First-principles data

rev-vdW-DF2 predicts that Al(C2H5)F* on Al-terminated Al3Ti(110) has a shortest Al–Ti bond length between adsorbate and surface of 2.69 Å, a nearest-neighbor distance from adsorbate Al to surface Al of 2.80 Å, a shortest F–Al bond length between adsorbate and surface of 1.88 Å, an intramolecular Al–C bond length of the adsorbed species of 1.98 Å, a longest carbon-hydrogen bond length in the adsorbate of 1.11 Å and a length of the C–C bond in the adsorbed state of 1.53 Å. rev-vdW-DF2 gives AlH3Br* on γ-TiAl(110) with Al termination (remark: a bond is so stretched that an adsorbate may be little more than its pieces; some starts fell apart, so it may be short-lived) a shortest Al–Ti bond length between adsorbate and surface of 2.75 Å, a nearest-neighbor distance from adsorbate Al to surface Al of 2.77 Å, a shortest H–Ti bond length between adsorbate and surface of 1.85 Å, a shortest H–Al bond length between adsorbate and surface of 1.76 Å, an intramolecular Al–Br bond length of the adsorbed species of 2.31 Å and an intramolecular Al–H bond length of the adsorbed species of 1.78 Å.